Calculated properties

hexagonal ordered In0.5Ga0.5Se in P63mc, no. 186
functional: r2SCAN+rVV10
formation energy: -0.6 eV/atom